DFT results

[RPBE//r2SCAN+rVV10] α-cristobalite SiO2(101) with 4.9 single silanols per nm², reaction O-Ta(NMe2)4* + O3 → O-Ta(NMe2)3(NMeCH2-OOOH)* (oxidant's insertion; following O-H* + Ta(NMe2)5 → O-Ta(NMe2)4* + HNMe2; the grafted Ta is bonded to one O of the surface), 1.63 nm² cell (remark: not checked against measurements; a higher saddle may lie on the way; a spin crossing wasn't calculated; its electronic state is in doubt; one determinant describes ozone poorly): transition state energy with respect to the isolated reactants = -0.20 eV, ΔE‡_rev (referenced to an intermediate) = 1.26 eV
[transition-state theory on rev-vdW-DF2//r2SCAN+rVV10] (110) surface of germanium with every outermost atom terminated by a single hydrogen atom, etch step (*Ge)(*GeH)GeF2 + HF(g) → (*GeH)GeF3 + *GeH (HF breaking the Ge-Ge back bond; once the site has reacted with 1 HF), in-plane cell area of 1.36 nm² (remark: r2SCAN+rVV10 missed its lab check on barriers; a higher saddle may lie on the way): log₁₀ of the barrier-crossing rate (s⁻¹ per free site) from the gas phase at 25 °C and 1 Torr = -14.3, log₁₀ of the barrier-crossing rate (s⁻¹ per free site) from the gas phase at 250 °C and 1 Torr = -6.9, log₁₀ of the barrier-crossing rate (s⁻¹ per free site) from the gas phase at 600 °C and 1 Torr = -3.0, log10 of the elementary-step rate constant in s⁻¹ from the adsorbed state at T = 25 °C = -10.5, log10 of the elementary-step rate constant in s⁻¹ from the adsorbed state at T = 250 °C = -0.9, log10 of the elementary-step rate constant in s⁻¹ from the adsorbed state at T = 600 °C = 4.2
[r²SCAN] amorphous InGaZnO_x (In/Ga/Zn molar ratio 2/1/2), 9 non-hydroxyl O atoms (those within 4 Å of the defect) at interstitial H (charge -1; as a hydroxyl; nearest metals Zn at 2.4 Å, In at 2.5 Å, Zn at 2.7 Å, In at 2.9 Å and In at 3.0 Å) (remark: not checked against measurements; a learned potential made the glass; it may ionize in a larger cell; metals trap two of the electrons, and in HSE06 such forms are almost never as stable as charge +1; without the cell's charged background, about 0.2 eV higher per unit of positive charge): average initial-state O 1s BE shift vs. the same atoms in the defect-free cell = -0.10 eV
[r2SCAN+rVV10] NaCl-type Zn0.67Mg0.33O with sodium substituting for 8.33% of the cations and charge-balancing vacancies at 4.17% of the oxygen positions, zero external stress, random alloy modelled by one Zn28Mg16Na4O46 SQS: effective coordination number around Zn = 5.5, mean bond length around Zn = 2.105 Å, effective coordination number around Mg = 5.8, mean bond length around Mg = 2.098 Å, effective coordination number around Na = 5.7, mean bond length around Na = 2.259 Å
[PBEsol ΔSCF on r2SCAN+rVV10 geometries] HfO2(001) (monoclinic, aminated, 3.8 bridging NH2 + 3.8 bridging OH per nm²), Cl atom (bonded to Cl; accepting an H bond from N) of intact adsorbed Cl2, coverage 0.95 × 10¹⁴ cm⁻² (remark: its lab check passed, but had no case like this; the surface is metastable, as it has a lower form; at best metastable, as a reacted form is lower; a bond of the surface opens): EB(Cl 2p3/2) (adsorbate-free surface E_vac = 0, calibrated to one experimental line) = 202.04 eV
[HSE06] HfZrO4 [Pc], Ga on Hf's site next to W on Hf's site, an ordered alloy, in its lowest form at each charge (remark: the supercell may bias an open shell's anisotropy; not checked against measurements): (+1/0) charge transition level above the VBM at -1.5% hydrostatic volume change = 3.346 eV, (+1/0) charge transition level above the VBM at +1.5% hydrostatic volume change = 3.343 eV, ε(+1/0) − E_VBM at -2% biaxial (001) strain = 3.329 eV, (+1/0) charge transition level above the VBM at -1% strain under uniaxial stress along [100] = 3.294 eV, (+1/0) charge transition level above the VBM at +1% strain under uniaxial stress along [100] = 3.384 eV
[r²SCAN] amorphous InGaZnO_x (In/Ga/Zn molar ratio 5/1/6), Zn atom (bonded to 4 O at 1.91 to 2.01 Å) (the lower in coupling of 2 such), quenched, defect-free, sample ID 7 (remark: such values missed their lab check; a learned potential made the glass): zinc-67 quadrupolar coupling C_Q = 18.6 MHz, EFG asymmetry parameter η = 0.87
[r2SCAN+rVV10//rev-vdW-DF2] detachment of the hexafluoroacetylacetonato ligand from Ir(hfac)(CO)2 to form Ir(CO)2 on Ir(100) (reactant and both products adsorbed), hfac: hexafluoroacetylacetonate (remark: this method puts whole depositions too far uphill): ΔrE for separately adsorbed species = -0.79 eV
[DD-r2SCAN] 3C-SiC [F-43m], Sc on Si's site, in its lowest form at each charge (remark: the spin is unsure; not checked against measurements): relaxation volume ΔV_rel of the +1 charge state, Fermi energy at the valence band edge = 9.2 Å^3, relaxation volume for q = +1, EF at the CBM = 8.9 Å^3, lowest (most negative or least positive) strain derivative of the formation energy among defect orientations, (001) biaxial tension, charge state +1, Fermi level at the valence band maximum = -189 meV/%, upper bound over defect orientations of the formation energy change per unit tensile biaxial strain in the (001) plane, charge +1, Fermi level at VBM = -178 meV/%, strain sensitivity of the defect formation energy under [110] uniaxial tensile stress, signed minimum over orientations (q = +1, Fermi level at VBM) = -104 meV/%, maximum strain derivative of the defect formation energy over orientations, uniaxial tension along [110], charge state +1, Fermi level at the VBM = -94 meV/%
[harmonic transition-state theory on rev-vdW-DF2] adsorbed CH3C → adsorbed CH2C + adsorbed H on θ-CuAl2(101) with Al/Cu termination (remark: this method missed its lab check on barriers): log₁₀ of the forward rate constant kf (s⁻¹) at 200 °C = 3.0, log₁₀ of the forward rate constant kf (s⁻¹) at 300 °C = 4.6, log₁₀ of the forward rate constant kf (s⁻¹) at 400 °C = 5.8
[HSE06 on r2SCAN geometries] added Ti atom in organosilicate glass (SiCOH), methyl-to-silicon ratio 2:3, mean over the most stable site of each cell (remark: not checked against measurements; the glass is a bond-switching model): (+2/+1) defect level above the top of the valence band = 3.43 eV, (+1/0) defect level above the top of the valence band = 4.70 eV
[r2SCAN + defect scattering theory] Ru2Al3 [I4/mmm], Cl on Al's site near Al on Ru's site (remark: not checked against measurements): orientationally averaged specific residual resistivity (dilute limit) = 59.2 μΩ cm per at.%, a-axis residual resistivity per atomic percent in the dilute limit = 41.5 μΩ cm per at.%, specific residual resistivity along the c axis (dilute limit) = 94.5 μΩ cm per at.%
[DD-r2SCAN] α-Al2O3 [R-3c], C on O's site next to Cl on O's site, in its lowest form at each charge (remark: not checked against measurements): relaxation volume in charge state 0 = 17.3 Å^3
[HSE06] hexagonal lanthana, Ti-for-La substitution, total spin moment of 0 μB in the +1 charge state and 1 μB in the 0 charge state (remark: such values missed their lab check): relaxation energy in charge state +1, from the equilibrium geometry of charge state 0 = 1.49 eV, Huang–Rhys factor S for relaxation in charge state +1 from the geometry of charge state 0 = 34, effective phonon energy ħΩ in charge state +1, along the +1/0 configuration coordinate = 40 meV, effective phonon energy ħΩ in charge state 0, along the +1/0 configuration coordinate = 35 meV
[TASK on r2SCAN geometries] InAlP2 in the P-4m2 structure with 3.12% substitution of In by Sn (3.4×10²⁰ cm⁻³), ordered alloy, neutral dopants in a periodic supercell, undoped r2SCAN lattice parameters, without SOC (remark: not checked against measurements; its carriers are neither clearly free nor bound): net magnetisation per impurity atom = 0.43 Bohr magnetons, local magnetic moment of Sn = 0.07 Bohr magnetons, spin magnetic moment on the atoms coordinating Sn = 0.13 Bohr magnetons
[LAK on r2SCAN geometries] a-InGaO (In:Ga = 2:1), Ga atom (neighbours O at 1.82, 1.87, 1.94 and 1.99 Å; nearest metal Ga at 2.91 Å; 2.08 Å from the defect) at an O vacancy with one H 2.7 Å away (charge 0; as H on metal; the missing O was bonded to 2 In and 2 Ga; the metals nearest to the vacant site are In at 1.9 Å, Ga at 2.1 Å, In at 2.2 Å, Ga at 2.5 Å and Ga at 3.6 Å) (remark: a learned potential made the glass; this form is never the stable one in HSE06): local s spin magnetization inside the PAW sphere = 0.031 electrons, on-site p spin magnetisation within the PAW radius = 0.044 electrons, local d spin magnetization in the PAW sphere = 0.011 electrons